DFT results

DFT (PBEsol) predicts that MgIn2O4 (space group Fd-3m) (on the lattice of CdIn2O4) has a static permittivity of 11.2.
SevenNet-0 (machine-learned potential) gives BaTiO2 (space group R3m) a volume of 18.5 Å³/atom.
DFT (PBEsol) gives MoO8V3 (space group C2/m) (+1.5% biaxial (001) strain at constant perpendicular cell length) a density of states within about 0.4 eV of the Fermi level of 0.604 states/eV per atom, a spin polarisation near the Fermi level of 46.17 %, a largest spin moment on one atom of 0.965 μB, an energy relative to the unstrained cell of 6.493 meV/atom and a mean in-plane stress, positive in tension of 6.870 GPa.
SevenNet-0+D3(BJ) (machine-learned potential) gives ordered MoSe1.75Te0.25 (space group Pm) a bulk modulus of 58 GPa.
PET-MAD-S 1.6 (machine-learned potential) predicts that SiGe (space group P-3m1) has a volume of 21.4 Å³/atom.
DFT (PBE) gives CNi6Sn2 (space group P-62m) an elastic constant C33 of 202.1 GPa and an elastic constant C44 of 70.42 GPa.
DFT (PBEsol) gives Ba2O6SnTi (space group P4/mmm) a volume of 13.3 Å³/atom.
DFT (r2SCAN) predicts that BiO2 (space group I41/amd) has an energy of formation of -1.01 eV/atom.
DFT (PBEsol) gives Bi2MnV (space group P-3m1) a density of states within about 0.2 eV of the Fermi level of 0.966 states/eV per atom, a mean Fermi velocity of 2.630 10⁵ m/s, a spin polarisation near the Fermi level of 45.91 % and a largest spin moment on one atom of 3.421 μB.
PET-OMAD-S (machine-learned potential) gives O6Si2Zr (space group C222) a volume of 17.1 Å³/atom.
DFT (PBE) gives NbWO5 (space group Amm2) (on the lattice of RuWO5) a mean distance to the nearest neighbour of 1.910 Å and a mean distance from the Nb site to its 6 nearest neighbours of 1.999 Å.
DFT (r2SCAN) predicts that Cu4ICl3 (space group P-43m) (-2% biaxial strain in the (111) plane) has a lowest optical phonon at the zone centre (negative if imaginary) of 29.79 cm⁻¹.
HSEsol predicts that Al5P3As2 (space group I-4m2) (-2.25% biaxial strain in the (110) plane, other dimensions held) has a calculated band gap of 1.90 eV.
PET-OMat-S (machine-learned potential) gives ZrTaTi2Ge2Si6 (space group C2) a lowest optical phonon at the zone centre (negative if imaginary) of 128.5 cm⁻¹.
DFT (LDA) predicts that F4PbSr (space group P4/mmm) has a calculated smallest direct gap of 4.727 eV.
AM05 predicts that Ca3BiCl3 (space group Pm-3m) has a mean electron mass of 0.43 m_e.